Simulation summary

compound & symmetry & functional & result \\
\hline
CuPt3O8 & R-3m & r²SCAN+rVV10 & mean phonon frequency 402 cm-1; Debye temperature of the mean phonon frequency 771 K; widest phonon gap 0 cm-1; zero point energy 74.7 meV/atom; isochoric specific heat at 298 K 0.277 J/(g K) \\
CaMg6ZnO8 & P4/mmm & DFT-r2SCAN & mean phonon frequency (Ca) 330 cm-1; mean phonon frequency (Mg) 312 cm-1; mean phonon frequency (Zn) 188 cm-1; mean phonon frequency (O) 411 cm-1 \\
Ir4Si5 & P21/m & DFT-r2SCAN & mean phonon frequency (Ir) 137 cm-1; mean phonon frequency (Si) 345 cm-1 \\
B2 NiSi & - & DFT-r2SCAN & mean phonon frequency (Ni) 145 cm-1; mean phonon frequency (Si) 272 cm-1 \\